crystal; space group; case; theory; remark; result
MnFe4Al; P-1; -; r²SCAN; -; "volumetric mass density 6.79 g/cm³; decomposition energy (negative if stable) 55 meV atom⁻¹; atomisation energy per atom 4.33 eV per atom; density of states at the Fermi level 0.54 per eV per atom"
MgCdZn2Se4; I-4; -; HSE06; -; "theoretical direct band gap 2.37 eV; theoretical E_g^SOC 2.24 eV; volumetric mass density 4.78 g/cm³; decomposition energy (negative if stable) 9 meV atom⁻¹"
Y4Mg3Sn; R-3m; -; r2SCAN+rVV10; -; "volumetric mass density 4.26 g/cm³; decomposition energy (negative if stable) 44 meV atom⁻¹; atomisation energy per atom 3.61 eV per atom; density of states at the Fermi level 0.65 per eV per atom"
ZrV2N; P4/nmm; (001) surface; r²SCAN; -; non-dissociative H2 adsorption energy with the r2SCAN functional -0.14 eV
chalcopyrite CuInSe2; I-42d; interstitial Pt; the study of a defect (r2SCAN, against HSE06's band edges); -; "mid-gap defect formation energy in the most favourable chemical-potential limit 1.79 eV; midgap interstitial formation energy E_form relative to the elemental phase 1.51 eV"
BaPd4B; Pnma; -; r²SCAN; -; ΔH_f -0.52 eV per atom
Hg3BeTe4; I-42m; -; the study of doping limits (r2SCAN+rVV10, against HSE06's band edges); -; "depth of the n-type pinning level below the bottom of the conduction band 0.07 eV; p-type doping limit above the VBM -0.35 eV"
fcc La; Fm-3m; (111) surface; r2SCAN+rVV10; -; γ_surf 0.87 J m⁻²
Nd2OsSi2; C2/m; -; r²SCAN; "4f moments left out; the magnetic order is undecided"; "largest local moment 0.11 Bohr magnetons; saturation magnetization 0.04 T; absolute DOS spin polarization at E_F 42 %"
Cd16OSe15; I-43m; no spin; r²SCAN; -; ΔH_f -0.78 eV per atom
MgGeAs2; I-42d; -; r²SCAN; -; atomic volume 24.6 Å3/atom
HfTi2N2; Immm; (103) face; r2SCAN+rVV10; -; γ_surf 2.08 J m⁻²